{"formula": "monoclinic AlGa2In2As2Sb3", "sg": "Cm", "xc": "PBEsol+D3(BJ)", "remark": "doubtful: it includes the strain energy of another functional's geometry", "energy relative to the composition-weighted average of Ga4AlAs2Sb3 and In4AlAs2Sb3 in their Cm forms [meV/atom]": 1.603}